Calculated properties

amorphous ZnSnO3, reaction Zn-O + NH3 → Zn-NH2 + H-O of one molecule with one Zn-O bond, at one 2.01 Å bond picked for a low transition state, with the attacked Zn bonded to 4 O, and the leaving O to 2 Sn and 1 Zn at angles of 98° and 132° to the bond
functional: PBE0-D3(BJ) on r2SCAN+rVV10 geometries
remark: barely checked against measurements; a learned potential made the glass; other bonds change too; probably about 0.2 eV too low, to judge by coupled cluster on molecules; the search is unsure in glasses with a metal; the energy may include a settling of the glass; a higher saddle may lie on the way
transition-state energy (relative to the free gas and the empty glass): 0.59 eV

amorphous phase of In-Ga-Zn-O with 1:4:1 cation stoichiometry, O atom (bonded to 2 Ga and 1 Zn; 3.72 Å from the defect) at interstitial H (charge -1; as a hydroxyl; nearest metals Zn at 2.4 Å, Ga at 2.4 Å, Ga at 2.4 Å, Ga at 2.5 Å and Ga at 2.7 Å)
functional: HSE06 on r2SCAN geometries
remark: such values missed their lab check; a learned potential made the glass; metals trap two of the electrons, and in HSE06 such forms are almost never as stable as charge +1; includes a lasting rearrangement of the glass
quadrupole coupling C_Q of ¹⁷O: 4.93 MHz

hexagonal niobium disilicide (P6222, #180), free-standing 0.48 nm diameter [0001] nanowire, 8-atom Nb3Si5 repeat unit, axial transport at 300 K
functional: RPBE on rescaled r2SCAN geometries
remark: not checked against measurements; partly reconstructed from the ideal cut; very sensitive to the Fermi level
ballistic conductance (Fermi level shifted by -0.2 eV): 0.870 G₀
ballistic conductance (Fermi level shifted by -0.1 eV): 0.996 G₀
ballistic conductance (Fermi level shifted by +0.1 eV): 1.65 G₀
ballistic conductance (Fermi level shifted by +0.2 eV): 2.81 G₀

c-indium oxide, Os dopant on an In site, charge +3, spin 1, on the In site with 6 O at a mean 2.19 Å, about C2 symmetry, nucleus: In with 6 O at 2.13 to 2.41 Å, 3.43 Å from the atom with the most spin, mean of 2 alike
functional: DD-PBE0 on HSE06 geometries
quadrupole coupling eQVzz/h of ¹¹⁵In: 204 MHz
net spin on the atom (in its Voronoi cell): 0.007 electrons

Mo(110), with half a layer of O in threefold hollows (2×1), C atom (bonded to 3 H and N; one of 2 alike) of intact adsorbed SiH3(NMe2), coverage 0.89 per nm²
functional: r2SCAN ΔSCF on r2SCAN+rVV10 geometries
remark: not checked against measurements; at best metastable, as a reacted form is lower
initial-state part of the C 1s shift (relative to C bonded to 3 H and N in gaseous SiH3(NMe2), after adding the adsorbate-free surface's work function): 0.87 eV

amorphous phase of In-Ga-Zn-O with 4:2:3 cation stoichiometry, In atom (with a share of the trapped electrons; neighbours O at 2.10, 2.13, 2.16 and 2.24 Å; nearest metal In at 2.83 Å; 2.65 Å from the defect) at interstitial H (charge -1; as a hydroxyl; nearest metals Zn at 2.4 Å, In at 2.7 Å, In at 2.8 Å, In at 2.8 Å and Ga at 3.4 Å)
functional: r2SCAN ΔSCF
remark: not checked against measurements; a learned potential made the glass; it may ionize in a larger cell; metals trap two of the electrons, and in HSE06 such forms are almost never as stable as charge +1; includes a lasting rearrangement of the glass; without the cell's charged background, about 0.2 eV higher per unit of positive charge
core-level In 3d binding-energy shift (relative to its element's mean in the defect-free film): -0.10 eV

hydroxylated m-ZrO2(-111) slab with 4.5 bridge-bonded OH per nm² of surface, C atom (in C6H17HfN2O; bonded to 2 H, N and C; one of 2 alike) of the adsorbed product of the step O-Hf(NEtMe)3* + H2O → O-Hf(NEtMe)2(OH)* + HNEtMe (earlier: Hf(NEtMe)4 binds at O-H and loses NEtMe as HNEtMe), surface coverage 0.75 nm⁻²
functional: r2SCAN on r2SCAN+rVV10 geometries
remark: the product may have lower forms
Bader charge of C (ground state): 0.41 e
Bader charge of C (with the core hole, counting its charge): -0.71 e
adsorbate's gain of Bader electrons with the core hole (which overstates the charge transfer): 0.14
range of the initial-state C 1s shifts over the like atoms (highest less lowest): 0.10 eV

Ge(001) surface with a 2×1 surface unit cell and Cl termination, neutral Bi atom on Ge's site, surface supercell of 1.28 nm²
functional: rev-vdW-DF2//r2SCAN+rVV10
remark: r2SCAN+rVV10 missed its lab check
segregation energy from the ninth atomic layer to the top atomic layer, with that site's Cl gone to the gas as ½ Cl2 (negative if favourable): -0.29 eV

c-silicon, complex formed by vanadium in an interstitial position and substitutional Au, charge +2, spin 1, about C2v symmetry, nucleus: V with 9 Si at 2.45 to 2.77 Å and 1 Au at 2.75 Å, part of the defect and with the most spin
functional: r2SCAN on HSE06 geometries
remark: transition-metal guests' couplings missed their lab check; the orbital term is left out, and may be large
isotropic ⁵¹V hyperfine coupling a: -13.0 MHz
axial ⁵¹V hyperfine coupling b (A∥ = a + 2b): 10.6 MHz

gaseous RuH2(CO)3, name: tricarbonyldihydridoruthenium
functional: G0W0@ωB97X-D3(BJ)//ωB97X-D3(BJ)
remark: not checked against measurements
binding energy of occupied level 7 (counted from the highest, with levels of like energy grouped): 15.9 eV
binding energy of occupied level 8 (counted from the highest, with levels of like energy grouped): 16.3 eV
binding energy of occupied level 9 (counted from the highest, with levels of like energy grouped): 16.5 eV
binding energy of occupied level 10 (counted from the highest, with levels of like energy grouped): 16.7 eV
binding energy of occupied level 11 (counted from the highest, with levels of like energy grouped): 19.2 eV
binding energy of occupied level 12 (counted from the highest, with levels of like energy grouped): 19.5 eV

post-reaction complex of the ligand exchange Ta(CH3)Cl4 + Al(CH3)3 → Ta(CH3)2Cl3 + Al(CH3)2Cl in the gas phase, 2S+1 = 1
functional: ωB97X-D3(BJ)
entropy at 298 K and 1 bar relative to the separated reactants: -173.4 J/(mol K)
Cl-Al distance (additional bond between the two reactants): 2.32 Å
Cl-Al Mayer bond order (additional bond between the two reactants): 0.56
total Hirshfeld charge on the first reactant's atoms: 0.05 e

decomposition of chemisorbed or physisorbed SiHF2 to surface-bound SiHF and F on Co/Si-terminated CoSi2(110)
functional: RPBE//rev-vdW-DF2
activation barrier from the adsorbed reactant: 0.73 eV

α-cristobalite SiO2(101) with 4.9 single silanols per nm², reaction OH* + tBuOH → OtBu* + H2O (surface group's replacement), 1.63 nm² cell
functional: transition-state theory on r2SCAN+rVV10
remark: not checked against measurements
log10 of the rate constant of crossing the barrier in s⁻¹ (from the adsorbed state, 100 °C): -6.7
log10 of the rate constant of crossing the barrier in s⁻¹ (from the adsorbed state, 200 °C): -2.7
log10 of the rate constant of crossing the barrier in s⁻¹ (from the adsorbed state, 300 °C): 0.0
log10 of the rate constant of crossing the barrier in s⁻¹ (from the adsorbed state, 400 °C): 1.9

germanium and titanium co-doped tetragonal-phase ZrO2 (P42/nmc), at 3.12% and 3.12% of cation sites, respectively, stress-free, Zr30GeTiO64 SQS supercell, one configuration
functional: r2SCAN
remark: the same calculation in r2SCAN+rVV10 missed its lab check
energy relative to the polar Pca21 phase: -0.1 meV per formula unit

O vacancy near the interface of HfO2/SiO2 on Si(001) (model 2), 0.6 Å deep in a-SiO2 beyond interface no. 3 (second interface of SiO2 with HfO2), 1 Hf and 1 Si around the site
functional: HSE06
remark: one site in one model; one charge is only metastable; this method missed its lab check
transition level above valence band of Si (+1/0): -0.04 eV
transition level below conduction band of Si (+1/0): 1.17 eV
transition level above valence band of amorphous HfO2 (+1/0): 2.71 eV
transition level below conduction band of amorphous HfO2 (+1/0): 2.85 eV
transition level above valence band of amorphous SiO2 (+1/0): 3.56 eV
transition level below conduction band of amorphous SiO2 (+1/0): 3.92 eV

3C-gallium phosphide, complex formed by H in an interstitial position and a N dopant on a P site, charge 0, spin 1/2, about C3v symmetry, nucleus: Ga with 4 P at 2.35 to 2.36 Å, 3.7 Å from the atom with the most spin, mean of 3 alike
functional: r2SCAN on HSE06 geometries
net spin on the atom (in its Voronoi cell): 0.023 electrons

thermal ALD of RhAl on Al/Rh-terminated RhAl(110) from RhH(PF3)4, then Al(CH3)2Cl, then H2, doses: 10 Pa for 2 s then 100 Pa for 10 s then 100 Pa for 10 s, with 5 s purges
functional: a mean-field microkinetic model on RPBE//rev-vdW-DF2 (worse than guessing on published processes)
remark: this model missed its lab check; growth from the precursor alone may be false; no growth of RhAl; that may be false, as this functional puts deposition too far uphill
net Al growth per cycle (100 °C): 0.00 atoms/nm²
net Rh growth per cycle (100 °C): 0.00 atoms/nm²

AlCpCl2 adsorbed on Al/Cu-terminated η2-CuAl(001) (axes b < c < a)
functional: rev-vdW-DF2
shortest bond from adsorbate Al to surface Cu: 2.31 Å
shortest bond from adsorbate Al to surface Al: 2.96 Å
shortest bond from adsorbate Cl to surface Al: 2.44 Å
Al-C bond length within the adsorbate: 2.08 Å
longest C-C bond length within the adsorbate: 1.46 Å
longest Al-Cl bond length within the adsorbate: 2.32 Å

trigonal ditungsten carbide (P-31m, #162), interstitial Cl (Cl_i) diffusion
functional: r2SCAN
remark: not checked against measurements; reaching this path from the most stable site may cost more; by separate channels that join only at a higher energy
migration barrier for diffusion within the (001) plane (without zero-point energy): 1.25 eV
migration barrier for diffusion within the (001) plane (with zero-point energy): 1.24 eV

cubic ordered In0.25Al0.75P (P-43m, #215), H dopant on a P site, chemically ordered alloy
functional: r2SCAN
distance from the H atom to its nearest neighbour, Al (charge +2): 1.78 Å
displacement of the H atom from the lattice site (charge +2): 0.89 Å
distance from the H atom to its nearest neighbour, Al (charge 0): 1.84 Å
displacement of the H atom from the lattice site (charge 0): 1.32 Å
distance from the H atom to its nearest neighbour, Al (charge -1): 1.72 Å
displacement of the H atom from the lattice site (charge -1): 1.28 Å

Si DB (back bonds: 2 Ge, 1 O) near the HfO2/SiO2/Si0.75Ge0.25(001) interface (Si0.75Ge0.25 pseudomorphic to Si), 0.4 Å into the Si0.75Ge0.25 from interface 4, the lower (001) face of Si0.75Ge0.25 against SiO2, total charge 0, reaction: Si• + HF → Si-F + H
functional: r2SCAN
remark: one path at one site in one model; the released atom ends up bonded, not free; an end point may not be fully relaxed; more than one step, with one saddle converged; the path dips below its start; only H's modes are counted; not checked against measurements
zero-point correction to the forward barrier (with hydrogen): -0.169 eV
zero-point correction to the forward barrier (with deuterium): -0.119 eV
zero-point correction to the reverse barrier (with hydrogen): -0.105 eV
zero-point correction to the reverse barrier (with deuterium): -0.074 eV
zero-point correction to the reaction energy (with hydrogen): -0.064 eV
zero-point correction to the reaction energy (with deuterium): -0.045 eV

amorphous In-Zn oxide (In:Zn = 1:3), In atom (bonded to 4 O; to 5 O without the defect; 2.23 Å from the defect) at an O vacancy (charge 0; the missing O was bonded to 2 In and 2 Zn; nearest metals Zn at 1.8 Å, In at 2.2 Å, In at 2.2 Å, Zn at 2.4 Å and Zn at 3.1 Å)
functional: r2SCAN
remark: such values missed their lab check, which had only other elements; a learned potential made the glass; it may ionize in a larger cell
quadrupole coupling C_Q of ¹¹⁵In: 125 MHz
field-gradient asymmetry η: 0.54

3C-SiC(001)-2×1 with the rest of the surface covered by H, reaction SiH2(g) → SiH2* (addition to dangling bonds; the Si atom bridges the two sites) at the two atoms of one dimer (bare Si and bare Si), surface supercell of 1.52 nm²
functional: rev-vdW-DF2//r2SCAN+rVV10
remark: not checked against measurements; a structure isn't fully relaxed; other bonds change too; the product isn't quite the equation's
reaction energy (from the separated reactants to the product): -3.77 eV

reaction CuI* + Al* → AlI* + Cu* on Al/Cu-terminated θ-CuAl2(101)
functional: r2SCAN+rVV10//rev-vdW-DF2
remark: this method puts whole depositions too far uphill
reaction energy (each species adsorbed separately): 0.23 eV